DFT results

When a free-standing (111) slab of polar orthorhombic (Pca21) HfO2 with 5 cation layers (polar axis [001], (1×2) surface cell of 90 Å² with 3 × (OH⁻ adsorbed on the P+ surface, H⁺ on the P− surface)) is calculated with LDA on r2SCAN+rVV10 geometries (remark: not checked against measurements; sensitive to the arrangement of H), the vacuum level at the polarization's positive face minus that at its negative face is 0.76 eV.
We ran HSE06 on r2SCAN+rVV10 geometries on a free-standing (101) slab of polar orthorhombic (Pca21) Hf0.5Zr0.5O2 with 8 cation layers (spontaneous polarization along c, Hf and Zr on alternating atomic planes, substitutional NH on O sites at 1 per 37 Å² of each surface) (remark: not checked against measurements; sensitive to the arrangement of H) and found that its vacuum level at the polarization's positive face minus that at its negative face is -1.69 eV and its change in ionisation energy from the bare film (from the bulk band edge, mean of both faces) is -0.49 eV.
When a free-standing (101) film of 8 cation layers cut from polar orthorhombic (Pca21) ZrO2 (polar axis c, with 1 × (O replaced by NH) on each face per 37 Å² cell) is calculated with r2SCAN on r2SCAN+rVV10 geometries (remark: not checked against measurements; it may have no barrier to the lower form; sensitive to the arrangement of H; only metastable), the vacuum level at the polarization's positive face minus that at its negative face is -2.28 eV.